The removal of one surface atom as H2O(g) on HF-adsorbed fluorinated m-HfO2(-111) (rearranged, with surface F, 3.1 HF/nm²) (1.31 nm² cell) was studied in rev-vdW-DF2//r2SCAN+rVV10 (remark: not checked against measurements; a rebuilt layer, which a real surface needn't reach; an upper bound), where its ΔE_removal at the most favorable site found, with any ligands drawn from the surface equals 1.20 eV.

The removal of one surface atom as GeCl(g) on Ge(110), with one H on each top Ge atom, after replacing 0.7 H per nm² by Cl (1.36 nm² cell) was studied in r2SCAN+rVV10 (remark: not checked against measurements; an upper bound), where its ΔE_removal at the most favorable site found, with any ligands drawn from the surface equals 4.65 eV.

The removal of one surface atom as GaBr3(g) on GaN(10-10), starting from the clean surface, with 1.0 N per nm² each exchanged for 3 Br (0.99 nm² cell) was studied in RPBE//r2SCAN+rVV10 (remark: not checked against measurements; an upper bound), where its ΔE_removal at the most favorable site found, with any ligands drawn from the surface equals 3.07 eV.

Within r2SCAN+rVV10, the removal of one surface atom as H2O(g) on hexagonal La2O3(0001) with 7.5 HCl nm⁻² adsorbed on the initially clean surface (1.20 nm² cell) (remark: not checked against measurements; a rebuilt layer, which a real surface needn't reach; an upper bound) is found to have a ΔE_removal at the most favorable site found, with any ligands drawn from the surface of 1.88 eV.